First-principles data

When the Mg2Pb2SnS5(11-20) surface (space group R3m, #160) (7.9 Å film) is calculated with DFT (r2SCAN) (remark: doubtful: the cells may differ in a second way, such as a distortion that only some of them made, so their differences needn't come from the stated change), the calculated minimum direct energy gap is 2.082 eV. We ran DFT (r2SCAN) on the ordered Mg0.2Zn0.8S0.8Se0.2(100) surface (space group Imm2, #44) (5.8 Å film) and found that its calculated minimum direct energy gap is 2.583 eV.